Computed values

compound, space group, case, method, work function [eV]
TbPtIn, P-62m, "(0001) slab, top layer Pt2In3, then Tb3Pt", DFT (r2SCAN), 4.09
NdIrSi, P213, "(110) surface, ending in 2 Nd over NdIrSi", DFT (r2SCAN), 2.54
fluorite-type copper dialuminide, Fm-3m, "(100) slab, top layer a half layer of Cu, then 2 Al", DFT (r2SCAN), 4.25
TmMn12, I-4m2, "(101) slab, top layer a half layer of Mn, then Mn and 2 Mn", DFT (r2SCAN), 4.18
palladium monotelluride (PdTe), R3m, "(10-10) slab, top layer Pd, then 2 Te (out of 3 Te) and 2 Pd", DFT (r2SCAN), 4.95
Ta11Ru, Immm, "(011) slab, top layer Ta, then Ru", DFT (r2SCAN), 3.86
BaPtGe3, I4mm, "(001) surface, ending in half a plane of Ba over Pt", DFT (r2SCAN), 1.65
YPt2Ge2, P4/nmm, "(001) slab, top layer Y, then Pt", DFT (r2SCAN), 2.99
NbH, Cccm, "(001) surface, ending in H over Nb", DFT (r2SCAN), 4.17
TaGa2, Cmcm, "(110) slab, top layer Ga, then Ga and Ta", DFT (r2SCAN), 4.46
ZrRh4Zn2Ga, P4/mmm, "(101) slab, top layer Rh, then ZrGa", DFT (r2SCAN), 4.06
ζ-CoZn13, -, "(001) slab, top layer Zn, then Zn and 2 Zn", DFT (r2SCAN), 4.25